DFT results

| formula | space group | system | theory | remark | result | experimental value |
|---|---|---|---|---|---|---|
| tetragonal intermetallic Sc2HfPd | P4/mmm | - | MS2 | doubtful: it includes the strain energy of another functional's geometry | formation energy -0.39 eV/atom | - |
| Os2S5 | C2/m | - | DFT (LDA) | - | formation energy -0.16 eV/atom | - |
| tetragonal ordered ZnSn0.5Si0.5As2 | I-42m | at a pressure of 1 GPa | HISS | - | calculated smallest direct gap 1.220 eV | - |
| monoclinic ZrHf2S4Se2 | Cm | - | vdW-DF3-opt1 | - | formation energy -1.62 eV/atom | - |
| Cd4S3Te | Cm | -0.5% uniaxial strain along [100] | PET-OMAD-S (machine-learned potential) | - | volume 26.9 Å³/atom | - |
| tetragonal intermetallic Y3AgAuIn | I4/mmm | - | HSEsol | - | density of states within about 0.4 eV of the Fermi level 0.501 states/eV per atom; energy of mixing from Y3Ag2In and Y3Au2In in the P4/mmm structure -4.333 meV/atom | - |
| Ti2ZrC | C2/m | - | DFT-PBEsol | without LO-TO splitting | highest zone-center phonon frequency 658 cm-1 | - |
| cubic titanium manganese rhodium silicide TiMnRhSi | F-43m | - | PET-OMat-S (machine-learned potential) | - | formation energy -0.76 eV/atom | - |
| tetragonal intermetallic TiCo2Ga | I4/mmm | - | DFT-r2SCAN | - | density of states within about 0.4 eV of the Fermi level 0.404 states/eV per atom; spin polarisation near the Fermi level 61.86 %; largest spin moment on one atom 0.808 μB | - |
| tetragonal calcium gold zinc germanide CaAuZn2Ge | I4mm | - | DFT-PBEsol | - | density of states within about 0.2 eV of the Fermi level 0.333 states/eV per atom; shear modulus (Hill average) 29.57 GPa; Young's modulus (Hill average) 78.89 GPa; elastic constant C11 122.2 GPa; elastic constant C12 35.13 GPa; elastic constant C13 69.50 GPa | - |
| rhombohedral ZrSi2N4 | R3m | - | HSEsol | - | calculated smallest direct gap 3.253 eV | - |
| AlLa2 | P4/mmm | - | DFT-HSE06 | - | volume 31.3 Å³/atom | - |
| LiAuCl2 | I-42d | - | DFT-r2SCAN | - | lowest optical phonon at the zone centre (negative if imaginary) -76.03 cm⁻¹; mean electronic relative permittivity 3.556; long-wavelength refractive index (mean over directions) 1.886 | - |
| tetragonal CaCs2I2Cl2 | I4/mmm | - | vdW-DF3-opt2 | - | mean electron effective mass 0.43 m_e | - |
| monoclinic Sr2Nb2O7 (strontium pyroniobate) | C2/m | keeping the Ca2Nb2O7 lattice | CAM-B3LYP | - | calculated smallest direct gap 9.030 eV | unstrained Sr2Nb2O7 (layered perovskite, Cmc21): band gap 4.0 eV |
| Fr2CuAgTiS4 | C222 | - | DFT-r2SCAN | without LO-TO splitting | highest zone-center phonon frequency 419 cm-1 | - |
| orthorhombic zinc germanium dinitride | - | +2.25% biaxial strain parallel to (001) | B3PW91 | - | calculated band gap 3.34 eV | unstrained ZnGeN2 (Pna21): band gap 3.2 eV |
| cubic intermetallic TiCo2Sn | Fm-3m | keeping the HfCo2Sn lattice | MACE-MPA-0 (machine-learned potential) | - | lowest optical phonon at the zone centre (negative if imaginary) 136.4 cm⁻¹ | - |
| hexagonal intermetallic Ti2PtPdGa2 | P-6m2 | - | DFT-r2SCAN | - | density of states within about 0.2 eV of the Fermi level 0.590 states/eV per atom; Drude plasma energy (mean over directions) 5.317 eV; Drude plasma energy (in the basal plane) 3.675 eV; Drude plasma energy (along c) 7.601 eV; resistivity times mean free path, ρλ (mean over directions) 9.507 10⁻¹⁶ Ω m²; resistivity times mean free path, ρλ (in the basal plane) 18.78 10⁻¹⁶ Ω m² | - |
| orthorhombic ordered Hg0.25Cd0.75O | Pmmm | +3% [010] uniaxial strain, lateral dimensions fixed | PET-OMat-S (machine-learned potential) | - | lowest optical phonon at the zone centre (negative if imaginary) 26.27 cm⁻¹ | - |
| orthorhombic zinc silicide Zn4Si | Cmmm | - | DFT-r2SCAN | - | formation energy 0.15 eV/atom | - |
| orthorhombic TeO3 (tellurium(VI) oxide) | Pnnm | - | HSE06+D3(BJ) | - | calculated smallest direct gap 2.763 eV | - |
| AgIn2PSe2 | I-4m2 | +0.5% biaxial strain in the (001) plane | DFT-PBEsol | - | energy relative to the unstrained cell 0.233 meV/atom; mean in-plane stress, positive in tension 0.279 GPa | - |
| cubic intermetallic ScNbV4 | F-43m | - | WC | doubtful: the average over energy may be far from the value at the Fermi level itself, and can even change the other way | density of states within about 0.2 eV of the Fermi level 2.061 states/eV per atom | - |